[mBEEF] ordered Si0.5Ge0.375Sn0.125 [Amm2, orthorhombic]: calculated min. direct gap = 0.558 eV
[HISS+SOC] AgAl [P213]: electronic density of states near the Fermi level (within about 0.2 eV) = 0.173 states/eV per atom
[SCAN+rVV10] HgMnTe2 [R-3m, rhombohedral], spins parallel: magnetic moment per atom = 0.80 Bohr magnetons per atom
[GFN1-xTB (tight binding)] RuNb8 [I4/mmm, tetragonal], +1% uniaxial strain along [100]: energy relative to the unstrained structure = 0.768 meV atom⁻¹, uniaxial stress (tension positive) = 0.957 GPa
[LDA] Ga2Te5 [I4/m, tetragonal], +1% uniaxial strain along [100] (remark: doubtful): CBM effective mass = 0.18 m0
[r²SCAN] SmMn2Sn2 [I4/mmm], on the lattice of SmMn2Ge2: electronic density of states near the Fermi level (within about 0.2 eV) = 1.400 states/eV per atom, spin polarization around the Fermi energy = 40.19 %, largest single-site spin moment (m_max) = 5.319 μ_B
[r2SCAN+SOC] Mo2Hf3C2N3 [R3m, rhombohedral]: electronic density of states near the Fermi level (within about 0.2 eV) = 0.346 states/eV per atom
[OFR2] Zr4CoN5 [I4/m, tetragonal], no spin: calculated band gap = 0.00 eV